[Ge(C₄H₄O₆)(OH)₂(H₂O)](aq), trigonal bipyramidal, singlet, ligand bound by 1 alcohol O and 1 carboxyl O, protonated at alcohol O and carboxyl O; ligand, in any protonation state: L-tartrate
functional: ωB97M-V/SMD//B3LYP-D4 with no outer waters
HOMO energy: -10.430 eV
LUMO energy (may be a diffuse state): 0.441 eV
continuum solvation energy: -215.0 kJ/mol
dipole moment: 17.22 D

aqueous [RuO2F(OH)(H2O)], trigonal bipyramidal, triplet
functional: ωB97M-V/SMD//B3LYP-D4 with no outer waters
HOMO energy: -10.351 eV
LUMO energy (may be a diffuse state): -2.096 eV
continuum solvation energy: -100.8 kJ/mol
dipole moment: 8.60 D

[TaCl₂(OH)₃(H₂O)](aq), octahedral, S = 0
functional: ωB97M-V/SMD//B3LYP-D4 with no outer waters
HOMO energy: -10.153 eV
LUMO energy (may be a diffuse state): 0.389 eV
continuum solvation energy: -106.9 kJ/mol
dipole moment: 7.42 D

[Cu(C₆H₅N₃)(H₂O)₂]⁺ cation in water, distorted T-shaped, singlet, ligand bound by 1 ring N, protonated at ring N; ligand, in any protonation state: benzotriazole
functional: ωB97M-V/SMD//B3LYP-D4 with no outer waters
HOMO energy: -8.990 eV
LUMO energy (may be a diffuse state): 0.263 eV
continuum solvation energy: -244.9 kJ/mol
dipole moment (about the center of mass): 3.68 D

Hg(C₃H₄N₂)(H₂O)₅²⁺ (aq), distorted octahedral, singlet, ligand bound by 1 ring N, protonated at ring N; ligand, in any protonation state: imidazole
functional: ωB97M-V/SMD//B3LYP-D4 with no outer waters
HOMO energy: -9.608 eV
LUMO energy (may be a diffuse state): 0.014 eV
continuum solvation energy: -796.7 kJ/mol
dipole moment (about the center of mass): 2.48 D

[TaO(C₂H₄NO₂)(OH)₂(H₂O)](aq), distorted octahedral, singlet, ligand bound by 1 amine N and 1 carboxyl O; ligand, in any protonation state: glycinate
functional: ωB97M-V/SMD//B3LYP-D4 with no outer waters
HOMO energy: -10.494 eV
LUMO energy (may be a diffuse state): 0.691 eV
continuum solvation energy: -208.0 kJ/mol
dipole moment: 15.15 D

[Cu(SO₄)(OH)(H₂O)₃]⁻ dissolved in water, square pyramidal, doublet, ligand bound by 1 sulfuryl O; ligand, in any protonation state: sulfate
functional: ωB97M-V/SMD//B3LYP-D4 with no outer waters
HOMO energy: -9.754 eV
LUMO energy (may be a diffuse state): -0.186 eV
continuum solvation energy: -386.5 kJ/mol
dipole moment (about the center of mass): 17.15 D

[TeO₂F(OH)₃]²⁻ dianion in the aqueous phase, octahedral, S = 0
functional: ωB97M-V/SMD//B3LYP-D4 with no outer waters
HOMO energy: -9.904 eV
LUMO energy (may be a diffuse state): 0.323 eV
continuum solvation energy: -938.6 kJ/mol
dipole moment (about the center of mass): 6.13 D

Ru(C₂H₃O₃)(H₂O)₄²⁺ (aq), octahedral, doublet, ligand bound by 1 alcohol OH and 1 carboxyl O, protonated at coordinated alcohol O; ligand, in any protonation state: glycolate
functional: ωB97M-V/SMD//B3LYP-D4 with no outer waters
HOMO energy: -10.209 eV
LUMO energy (may be a diffuse state): -1.502 eV
continuum solvation energy: -1049.6 kJ/mol
dipole moment (about the center of mass): 19.68 D

CoF₅(OH)³⁻ ion in water solution, octahedral, S = 2
functional: ωB97M-V/SMD//B3LYP-D4 with no outer waters
remark: a species may have a lower form
HOMO energy: -9.704 eV
LUMO energy (may be a diffuse state): -0.150 eV
continuum solvation energy: -1928.6 kJ/mol
dipole moment (about the center of mass): 1.95 D

[Hf(OH)₆]²⁻ dianion in the aqueous phase, octahedral, S = 0
functional: ωB97M-V/SMD//B3LYP-D4 with no outer waters
HOMO energy: -9.742 eV
LUMO energy (may be a diffuse state): 0.902 eV
continuum solvation energy: -929.7 kJ/mol
dipole moment (about the center of mass): 4.45 D

[NbO(C₃H₂O₄)(OH)₂(H₂O)]⁻ dissolved in water, distorted octahedral, singlet, ligand bound by 2 carboxyl O; ligand, in any protonation state: malonate
functional: ωB97M-V/SMD//B3LYP-D4 with no outer waters
HOMO energy: -10.038 eV
LUMO energy (may be a diffuse state): 0.747 eV
continuum solvation energy: -316.5 kJ/mol
dipole moment (about the center of mass): 8.66 D